{"formula": "InAs (110) [F-43m]/CuGaTe2 (110) [I-42d] heterojunction", "xc": "DFT-HSE06", "remark": "this method missed its lab check", "conduction band offset Ec(InAs) − Ec(CuGaTe2) [eV]": -1.19}
{"formula": "I-42d CuAlTe2(110) on F-43m InP(110)", "xc": "r²SCAN+rVV10 with dielectric-dependent hybrid r²SCAN band edges", "remark": "this method missed its lab check", "conduction band offset Ec(CuAlTe2) − Ec(InP) [eV]": 1.19}
{"formula": "Fd-3m Si(110) on F-43m GaP(110)", "xc": "r²SCAN+rVV10 with HSE06 band edges", "remark": "this method missed its lab check", "conduction band offset Ec(Si) − Ec(GaP) [eV]": -0.74, "lab value": "the interface of GaP with Si: conduction band offset = 0.1 eV (in size, film, (111) face, MBE-grown Si/GaP(111) heterojunction, C-V profiling)"}
{"formula": "CdSe (110) [F-43m]/CuInTe2 (110) [I-42d] heterojunction", "xc": "r²SCAN+rVV10", "remark": "this method missed its lab check", "conduction band offset Ec(CdSe) − Ec(CuInTe2) [eV]": -0.58}
{"formula": "CuInS2 (110) [I-42d]/Si (110) [Fd-3m] heterojunction", "xc": "r²SCAN+rVV10", "remark": "this method missed its lab check", "conduction band offset Ec(CuInS2) − Ec(Si) [eV]": -0.57}
{"formula": "PtAs2 (100) [Pa-3]/GaSb (100) [F-43m] heterojunction", "xc": "r²SCAN+rVV10 with HSE06 band edges", "conduction band offset Ec(PtAs2) − Ec(GaSb) [eV]": -0.09}
{"formula": "CdSe (100) [F-43m]/ZnTe (100) [F-43m] heterojunction, coincidence cell 2", "xc": "DFT-HSE06", "remark": "this method missed its lab check", "conduction band offset Ec(CdSe) − Ec(ZnTe) [eV]": -1.56, "lab value": "the interface of ZnTe with CdSe: conduction band offset = 1.35 eV (ZnTe's edge is the higher, film)"}
{"formula": "GaSb (100) [F-43m]/AlSb (100) [F-43m] heterojunction, coincidence cell 2", "xc": "r²SCAN+rVV10 with HSE06 band edges", "remark": "this method missed its lab check", "conduction band offset Ec(GaSb) − Ec(AlSb) [eV]": -0.42, "lab value": "the interface of GaSb with AlSb: conduction band offset = 0.487 eV (AlSb's edge is the higher, 300 K)"}